DFT results

orthorhombic titanium orthosilicate (TiSiO4) [Cmmm] by rigid-ion Morse (force field) → shear modulus (Hill average) 128.7 GPa, Young's modulus (Hill average) 332.8 GPa, Poisson's ratio (Hill average) 0.293, longitudinal speed of sound in a polycrystal 10.31 km/s, transverse speed of sound in a polycrystal 5.579 km/s, elastic Debye temperature 879.3 K
monoclinic ZnAl2Se2Te2 [C2] by DFT-PBEsol → bulk modulus 38 GPa
CuCrS2 [R3m], (11-20) surface, 6.9 Å film by WC (remark: doubtful: it includes the strain energy of another functional's geometry) → surface energy 0.75 J/m²
marcasite-type osmium diphosphide, (010)-oriented surface, 17.7 Å thick film by DFT (LDA) → ionization potential 5.66 eV